{"formula": "non-crystalline In–Ga–Zn oxide with [In]:[Ga]:[Zn] = 1:3:2", "case": "O atom (bonded to 1 In, 1 Ga and 1 Zn at 1.82 to 2.03 Å), quenched structure 1, no defects", "xc": "r2SCAN with semicore states", "remark": "such values missed their lab check; a learned potential made the glass", "quadrupole coupling C_Q of ¹⁷O [MHz]": 5.43}
{"formula": "amorphous InGaZnO₄", "case": "O atom (bonded to 2 In and 2 Ga; 2.95 Å from the defect) at an O vacancy (charge +2; the missing O was bonded to 2 In, 1 Ga and 1 Zn; nearest metals Ga at 2.2 Å, Zn at 2.4 Å, In at 2.4 Å, In at 3.0 Å and Zn at 3.4 Å)", "xc": "DFT (r2SCAN)", "remark": "such values missed their lab check; a learned potential made the glass; the sign means little, as η is near 1", "quadrupole coupling C_Q of ¹⁷O [MHz]": -3.75, "field-gradient asymmetry η": 1}
{"formula": "amorphous In-Zn mixed oxide with a molar In-to-Zn ratio of 1:1", "case": "O atom (bonded to 2 In and 2 Zn at 2.00 to 2.15 Å), quenched structure 4, no defects", "xc": "LAK on r2SCAN geometries", "remark": "such values missed their lab check; a learned potential made the glass", "quadrupole coupling C_Q of ¹⁷O [MHz]": 2.17}
{"formula": "non-crystalline In–Ga–Zn oxide with [In]:[Ga]:[Zn] = 5:1:6", "case": "O atom (bonded to 4 Zn at 1.90 to 2.03 Å), quenched structure 2, no defects", "xc": "r2SCAN with semicore states", "remark": "such values missed their lab check; a learned potential made the glass", "quadrupole coupling C_Q of ¹⁷O [MHz]": -3.54}
{"formula": "amorphous Ga₂O₃", "case": "O atom (bonded to 3 Ga at 1.83 to 1.98 Å), quenched structure 2, no defects", "xc": "r2SCAN with semicore states", "remark": "such values missed their lab check; a learned potential made the glass", "quadrupole coupling C_Q of ¹⁷O [MHz]": 5.22}
{"formula": "non-crystalline In–Ga–Zn oxide with [In]:[Ga]:[Zn] = 1:2:1", "case": "O atom (bonded to 2 Ga and 1 Zn; 3.06 Å from the defect) at an O vacancy (charge +2; the missing O was bonded to 2 In and 1 Ga; nearest metals In at 2.4 Å, Ga at 2.6 Å, Ga at 2.8 Å, In at 3.0 Å and Ga at 3.2 Å)", "xc": "LAK on r2SCAN geometries", "remark": "such values missed their lab check; a learned potential made the glass", "quadrupole coupling C_Q of ¹⁷O [MHz]": 5.00}
{"formula": "non-crystalline In–Ga–Zn oxide with [In]:[Ga]:[Zn] = 2:1:2", "case": "O atom (bonded to 3 In at 2.05 to 2.10 Å), quenched structure 3, no defects", "xc": "r2SCAN with semicore states", "remark": "such values missed their lab check; a learned potential made the glass", "quadrupole coupling C_Q of ¹⁷O [MHz]": 6.67}
{"formula": "amorphous In2O3", "case": "O atom (bonded to 4 In at 2.10 to 2.42 Å), defect-free, quenched sample 4", "xc": "LAK on r2SCAN geometries", "remark": "such values missed their lab check; a learned potential made the glass", "quadrupole coupling C_Q of ¹⁷O [MHz]": 3.65}
{"formula": "non-crystalline In–Ga–Zn oxide with [In]:[Ga]:[Zn] = 1:3:6", "case": "O atom (bonded to 2 Ga and 1 Zn at 1.84 to 2.00 Å), quenched structure 4, no defects", "xc": "r2SCAN with semicore states", "remark": "such values missed their lab check; a learned potential made the glass; the sign means little, as η is near 1", "quadrupole coupling C_Q of ¹⁷O [MHz]": -5.53}
{"formula": "non-crystalline In–Ga–Zn oxide with [In]:[Ga]:[Zn] = 4:1:1", "case": "O atom (bonded to 2 In and 1 Ga; 1.66 Å from the defect) at interstitial H (charge +1; as a hydroxyl; nearest metals In at 2.7 Å, Ga at 2.7 Å, In at 2.7 Å, In at 2.8 Å and In at 2.9 Å)", "xc": "LAK on r2SCAN geometries", "remark": "such values missed their lab check; a learned potential made the glass", "quadrupole coupling C_Q of ¹⁷O [MHz]": 2.57}
{"formula": "non-crystalline In–Ga–Zn oxide with [In]:[Ga]:[Zn] = 5:1:3", "case": "O atom (bonded to 2 In and 2 Zn at 1.98 to 2.20 Å), quenched structure 1, no defects", "xc": "HSE06 on r2SCAN geometries", "remark": "such values missed their lab check; a learned potential made the glass", "quadrupole coupling C_Q of ¹⁷O [MHz]": 2.54}
{"formula": "non-crystalline In–Ga–Zn oxide with [In]:[Ga]:[Zn] = 1:1:4", "case": "O atom (bonded to 4 Zn; 3.21 Å from the defect) at an O vacancy holding one H (charge +1; as H on metal; the missing O was bonded to 1 In, 1 Ga and 2 Zn; nearest metals Ga at 1.9 Å, Zn at 2.0 Å, In at 2.5 Å, Zn at 2.6 Å and Zn at 3.3 Å)", "xc": "DFT (r2SCAN)", "remark": "such values missed their lab check; a learned potential made the glass", "quadrupole coupling C_Q of ¹⁷O [MHz]": -2.43, "field-gradient asymmetry η": 0.62}
{"formula": "amorphous In-Ga oxide (In:Ga = 1:1)", "case": "O atom (bonded to 2 In and 1 Ga; 2.35 Å from the defect) at interstitial H (charge +1; as a hydroxyl; nearest metals Ga at 2.5 Å, Ga at 2.6 Å, In at 2.7 Å, In at 3.0 Å and In at 3.0 Å)", "xc": "LAK on r2SCAN geometries", "remark": "such values missed their lab check; a learned potential made the glass", "quadrupole coupling C_Q of ¹⁷O [MHz]": 3.04}
{"formula": "amorphous Ga-Zn mixed oxide with a molar Ga-to-Zn ratio of 1:5", "case": "O atom (bonded to 1 Ga and 2 Zn; 2.87 Å from the defect) at an O vacancy (charge 0; the missing O was bonded to 1 Ga and 2 Zn; nearest metals Ga at 1.6 Å, Zn at 1.7 Å, Zn at 2.4 Å, Zn at 2.8 Å and Zn at 2.8 Å)", "xc": "LAK on r2SCAN geometries", "remark": "such values missed their lab check; a learned potential made the glass; the sign means little, as η is near 1", "quadrupole coupling C_Q of ¹⁷O [MHz]": -3.27}
{"formula": "amorphous In-Ga-Zn oxide (In:Ga:Zn = 1:4:1)", "case": "O atom (neighbours Ga at 1.85 Å (which has 5 O), Ga at 1.93 Å (6 O), In at 2.31 Å (5 O); 2.59 Å from the defect) at interstitial H (charge -1; as H on metal; nearest metals In at 1.9 Å, In at 2.0 Å, Zn at 2.8 Å, In at 2.9 Å and Ga at 3.2 Å)", "xc": "LAK on r2SCAN geometries", "remark": "such values missed their lab check; a learned potential made the glass; usually not the lowest form at this charge", "quadrupole coupling C_Q of ¹⁷O [MHz]": -4.52, "field-gradient asymmetry η": 0.67}
{"formula": "non-crystalline In–Ga–Zn oxide with [In]:[Ga]:[Zn] = 1:1:2", "case": "O atom (bonded to 1 In and 3 Zn; 2.40 Å from the defect) at interstitial H (charge -1; as a hydroxyl; nearest metals Zn at 2.3 Å, Zn at 2.5 Å, Zn at 2.6 Å, In at 2.9 Å and Zn at 2.9 Å)", "xc": "LAK on r2SCAN geometries", "remark": "such values missed their lab check; a learned potential made the glass; it may ionize in a larger cell; metals trap two of the electrons, and in HSE06 such forms are almost never as stable as charge +1; includes a lasting rearrangement of the glass", "quadrupole coupling C_Q of ¹⁷O [MHz]": 1.46}
{"formula": "non-crystalline In–Ga–Zn oxide with [In]:[Ga]:[Zn] = 2:2:1", "case": "O atom (bonded to 1 In, 2 Ga and 1 Zn at 1.85 to 2.62 Å), quenched structure 6, no defects", "xc": "LAK on r2SCAN geometries", "remark": "such values missed their lab check; a learned potential made the glass", "quadrupole coupling C_Q of ¹⁷O [MHz]": -3.85}
{"formula": "amorphous In-Ga mixed oxide with a molar In-to-Ga ratio of 3:1", "case": "O atom (bonded to 3 In and 1 Ga; to 2 In and 1 Ga without the defect; 2.67 Å from the defect) at interstitial H (charge -1; as H on metal; nearest metals Ga at 1.5 Å, In at 2.3 Å, In at 2.5 Å, In at 3.3 Å and Ga at 3.4 Å)", "xc": "LAK on r2SCAN geometries", "remark": "such values missed their lab check; a learned potential made the glass; usually not the lowest form at this charge; includes a lasting rearrangement of the glass", "quadrupole coupling C_Q of ¹⁷O [MHz]": -3.46}
{"formula": "amorphous In-Zn oxide (In:Zn = 5:1)", "case": "O atom (bonded to 4 In at 2.15 to 2.31 Å) (the higher in coupling of 2 such), defect-free, quenched sample 1", "xc": "r2SCAN with semicore states", "remark": "such values missed their lab check; a learned potential made the glass", "quadrupole coupling C_Q of ¹⁷O [MHz]": 2.85}
{"formula": "non-crystalline In–Ga–Zn oxide with [In]:[Ga]:[Zn] = 2:1:1", "case": "O atom (bonded to 1 In, 1 Ga and 2 Zn at 1.84 to 2.33 Å), quenched structure 2, no defects", "xc": "HSE06 on r2SCAN geometries", "remark": "such values missed their lab check; a learned potential made the glass; the sign means little, as η is near 1", "quadrupole coupling C_Q of ¹⁷O [MHz]": -2.56}
{"formula": "amorphous In-Ga-Zn oxide (In:Ga:Zn = 3:1:2)", "case": "O atom (bonded to 2 In, 1 Ga and 1 Zn at 1.81 to 2.48 Å), defect-free, quenched sample 2", "xc": "DFT (r2SCAN)", "remark": "such values missed their lab check; a learned potential made the glass", "quadrupole coupling C_Q of ¹⁷O [MHz]": -2.98, "field-gradient asymmetry η": 0.78}
{"formula": "amorphous In-Ga-Zn oxide (In:Ga:Zn = 4:2:3)", "case": "O atom (bonded to 2 In and 1 Zn; 2.93 Å from the defect) at an O vacancy holding two H (charge +2; as one H on metal and a hydroxyl; the missing O was bonded to 4 In; nearest metals In at 2.1 Å, In at 2.3 Å, In at 2.6 Å, In at 2.6 Å and In at 3.3 Å)", "xc": "LAK on r2SCAN geometries", "remark": "such values missed their lab check; a learned potential made the glass", "quadrupole coupling C_Q of ¹⁷O [MHz]": 4.96}
{"formula": "amorphous In-Zn mixed oxide with a molar In-to-Zn ratio of 1:3", "case": "O atom (bonded to 3 In and 1 Zn; 2.71 Å from the defect) at interstitial H (charge -1; as H on metal; nearest metals Zn at 1.6 Å, Zn at 1.7 Å, In at 2.7 Å, Zn at 2.7 Å and In at 2.8 Å)", "xc": "HSE06 on r2SCAN geometries", "remark": "such values missed their lab check; a learned potential made the glass; usually not the lowest form at this charge", "quadrupole coupling C_Q of ¹⁷O [MHz]": 3.09}
{"formula": "amorphous Ga-Zn mixed oxide with a molar Ga-to-Zn ratio of 2:1", "case": "O atom (bonded to 1 Ga and 2 Zn; 3.99 Å from the defect) at interstitial H (charge -1; as a hydroxyl; nearest metals Ga at 2.5 Å, Ga at 2.5 Å, Zn at 2.9 Å, Ga at 3.0 Å and Ga at 3.2 Å)", "xc": "DFT (r2SCAN)", "remark": "such values missed their lab check; a learned potential made the glass; metals trap two of the electrons, and in HSE06 such forms are almost never as stable as charge +1; includes a lasting rearrangement of the glass", "quadrupole coupling C_Q of ¹⁷O [MHz]": 5.07, "field-gradient asymmetry η": 0.38}
{"formula": "amorphous In-Zn mixed oxide with a molar In-to-Zn ratio of 1:2", "case": "O atom (bonded to 1 In and 3 Zn; 3.05 Å from the defect) at interstitial H (charge -1; as H on metal; nearest metals Zn at 1.6 Å, Zn at 1.8 Å, Zn at 2.3 Å, Zn at 3.1 Å and In at 3.3 Å)", "xc": "LAK on r2SCAN geometries", "remark": "such values missed their lab check; a learned potential made the glass; usually not the lowest form at this charge; includes a lasting rearrangement of the glass", "quadrupole coupling C_Q of ¹⁷O [MHz]": 2.23}